According to r²SCAN+rVV10, a freestanding Hf0.5Zr0.5O2 membrane with (100) faces and 6 cation layers, derived from the polar oIII polymorph (Pca2_1) (polar axis c, Hf and Zr in alternate planes, 1×2 cell, bare, doped with 2 N for O and 1 O vacancy per 51 Å² cell, dopants in the second cation layer at the face with the lower vacuum level before doping) (remark: this method missed its lab check; the doped film is only metastable with the dopants in the middle) has a segregation energy from the film's middle (negative if favorable) of -0.199 eV per N.
According to PBEsol on r²SCAN+rVV10 geometries, a free-standing (001) film of 6 cation layers cut from monoclinic (P21/c) HfO2 (2×1 cell, bare, doped with 2 N for O and 1 O vacancy per 53 Å² cell, dopants in the second cation layer) (remark: the same calculation in r2SCAN+rVV10 missed its lab check) has a segregation energy from the film's middle (negative if favorable) of -0.019 eV per N.
At the LDA on r²SCAN+rVV10 geometries level, a free-standing (001) film of 6 cation layers cut from polar orthorhombic (Pca21) ZrO2 (polar axis c, 1×2 cell, with 2 × (OH⁻ added on the positive face and H⁺ added on the negative face), doped with 2 N for O and 1 O vacancy per 53 Å² cell, dopants in the outermost cation layer at the polarization's negative face) (remark: the same calculation in r2SCAN+rVV10 missed its lab check; the doped film is only metastable with the dopants in the middle) shows a segregation energy from the film's middle (negative if favorable) of -1.058 eV per N.